Calculated properties

compound, symmetry, case, method, remark, result
C18H21N, P-1, -, r²SCAN+rVV10, -, NN C–H separation 1.08 Å; NN C–N separation 1.16 Å; nearest-neighbour spacing d(C–C) 1.39 Å
NaLi3BaB6O12, R-3, -, r²SCAN, -, pressure derivative of the band gap 99.6 meV/GPa; calculated band-gap deformation potential dE_g/d ln V -6.63 eV; calculated logarithmic volume derivative of the minimum direct bandgap -6.63 eV; B 66.6 GPa
calcium chromium vanadium oxide (Ca2CrVO7), Cm, -, r²SCAN+U shifted to the HSE06 gap, -, calculated offset of the absorption onset above the band gap 1.44 eV; threshold energy for direct absorption of 10 per micrometer 4.02 eV; direct absorption coefficient at 589 nm 0.00 per μm; limiting efficiency of a 0.5-micrometre-thick solar cell based on the direct absorption spectrum 4.3 %
Ba-Sr-Ag compound BaSr2Ag3, P4/mmm, -, r²SCAN, -, E_form -0.23 eV/atom
Ba-Pd-Zn compound Ba3Pd2Zn4, C2/m, -, r²SCAN, "metallic, and in good metals electrons carry most of the heat", B/G 3.54; P-wave velocity VP 2.97 km s⁻¹; vt 1.35 km s⁻¹; average speed of sound 1.52 km s⁻¹; ΘD 150 K; minimum lattice contribution to the thermal conductivity 0.35 W m⁻¹ K⁻¹
gadolinium copper oxide (GdCuO3), Pnma, -, r²SCAN, -, number of electrons in occupied 2p states per O atom 4.9; occupied O 2p band centre relative to the VBM -2.43 eV
Ce2Re2Si2C, C2/m, -, r²SCAN, -, number of electrons in occupied 5d states per Ce atom 2.3; mean energy of the filled cerium 5d states measured from the Fermi level -2.64 eV; number of electrons in occupied 4f states per Ce atom 1.1; mean energy of the filled cerium 4f states measured from the Fermi level -0.41 eV; number of electrons in occupied 5d states per Re atom 6.0; mean energy of the filled rhenium 5d states measured from the Fermi level -2.81 eV
Ba6MgZn2, Immm, -, r²SCAN, -, nearest-neighbour spacing d(Zn–Zn) 2.56 Å; NN Ba–Zn separation 3.42 Å; NN Ba–Mg separation 3.70 Å
nickel titanium oxide (Ni2TiO4), Fd-3m, -, r²SCAN+U, -, stiffness matrix element C11 281 GPa; stiffness matrix element C12 153 GPa; stiffness matrix element C44 82.8 GPa
YVIr2Sb2, Pmn21, -, r²SCAN + SOC, -, SOC-induced valence-band spin splitting 5 meV; k-linear spin-splitting coefficient of the valence band 0.10 eV Å; SOC-induced conduction-band spin splitting 5 meV
hafnium niobium sulfide (HfNbS4), C2/m, -, r²SCAN+rVV10, -, absorption cross section per unit volume of a small sphere in water from 400 to 700 nm 15 μm²/μm³; absorption cross section per unit volume of a small sphere in water from 700 to 1350 nm 7.7 μm²/μm³
francium titanium sulfide (Fr2TiS3), Cmcm, -, HSE, -, calculated E_gap 2.28 eV
gold tin iridium sulfide (AuSnIrS3), Cmcm, -, r²SCAN, -, interband contribution to ε2 at 3 eV 11; interband contribution to ε2 at 5 eV 8.7
nickel hafnium sulfide (NiHf3S6), R-3, -, r²SCAN, -, magnetic moment per atom 0.00 Bohr magnetons per atom
Fe-Ni-Pt compound FeNi3Pt2, Fmmm, -, r²SCAN, -, NN Fe–Ni separation 2.35 Å; nearest-neighbour spacing d(Ni–Ni) 2.35 Å; nearest-neighbour spacing d(Pt–Pt) 2.62 Å
copper ruthenium iodide (CuRuI6), C2/m, -, r²SCAN+U+rVV10, -, worst-axis ρ0λ 106 ×10⁻¹⁶ Ω m²
Cs-K-Au compound CsKAu2, Amm2, -, r²SCAN shifted to the HSE06 gap + SOC, -, calculated offset of the absorption onset above the band gap 0.28 eV; threshold energy for direct absorption of 10 per micrometer 1.18 eV; direct absorption coefficient at 589 nm 29 per μm; limiting efficiency of a 0.5-micrometre-thick solar cell based on the direct absorption spectrum 0.3 %
ZnMnSi4O10, P4/ncc, -, r²SCAN+U shifted to the HSE06 gap, -, RI (long-wavelength limit) 1.62; high-frequency dielectric constant ε∞ 2.64; index of refraction at 589 nm 1.64; long-wavelength Δn 0.005; Δn(589 nm) 0.006; reciprocal dispersive power 63
C10H13NO4, P-1, -, r²SCAN + SOC, -, SOC-induced valence-band spin splitting 0.00 meV; k-linear spin-splitting coefficient of the valence band 0.00 eV Å; SOC-induced conduction-band spin splitting 0.00 meV; spin-splitting coefficient α for conduction electrons 0.00 eV Å
Pb6Bi2Po2S7, R-3m, -, r²SCAN+rVV10, -, E_form -0.55 eV/atom
Pr-Mn-Sn compound Pr3Mn4Sn4, Immm, -, r²SCAN, -, K0 69 GPa
Sr-In-Sn compound Sr2In3Sn3, Pmmm, -, r²SCAN, -, number of electrons in occupied 5p states per Sn atom 2.8; mean energy of the filled tin 5p states measured from the Fermi level -2.21 eV
scandium tin telluride (Sc3SnTe2), C2/m, -, r²SCAN+rVV10, -, atomic volume 25.3 Å3/atom
C19H13BrOS, P-1, -, r²SCAN+rVV10, -, electron density-of-states effective mass 4.4 mₑ; conduction band effective density of states Nc at room temperature 2.3e+20 per cm³; energy separation to the next conduction band 0.01 eV; hole effective mass 12 mₑ; density-of-states mass md* for holes 6.3 mₑ; effective density of states at the valence band edge at room temperature 4e+20 per cm³
TlRh(SO4)2, C2/m, -, r²SCAN, -, atomic volume 14.1 Å3/atom
Sc-Co-Pt compound Sc5Co4Pt, P4/mmm, -, r²SCAN, -, unscreened Drude plasma energy 4.53 eV; lowest bare plasma energy over all polarisations 4.24 eV; energy of the lowest plasmon mode 13.25 eV; solar absorptivity of the opaque material 48 %; VLT (10 nm film) 28 %; hyperbolic window width 0.00 eV
Y3Te2, R-3m, -, r²SCAN+rVV10, -, largest on-site spin moment (sphere-integrated) 0.16 μB
La-Eu-Rh compound LaEu2Rh, Cmcm, Eu-151 Moessbauer spectrometry, r²SCAN, -, isomer shift (IS) at the Eu site relative to EuF3 -4.7 mm/s; signed quadrupole coupling constant (QCC) of Eu 7.54 mm/s; Vzz(Eu) 6.00 ×10²¹ V/m²; η of the EFG at Eu 0.24
Zr-Cu-Ga-Al compound Zr2Cu4GaAl, P-3m1, -, r²SCAN, -, Vzz(Zr) -1.92 ×10²¹ V/m²; η of the EFG at Zr 0.00; magnitude of CQ(Zr) 8.16 MHz; maximum zirconium nuclear quadrupole resonance (NQR) frequency 2.45 MHz; Vzz(Ga) 6.54 ×10²¹ V/m²; η of the EFG at Ga 0.00
Ti-Cu-Zn compound Ti3Cu2Zn, P2/m, -, r²SCAN, -, DOS at EF 0.55 per eV per atom
lead lanthanum bromide (PbLa2Br2), R-3m, -, HSE, -, calculated E_gap 0.50 eV
silver copper indium chloride (AgCuInCl6), C2, -, r²SCAN, -, electron m* at 4° relative to [101] 1.4 mₑ; electron m* at 2° relative to [10−1] 4.5 mₑ; effective mass of electrons along the crystallographic b axis 8.6 mₑ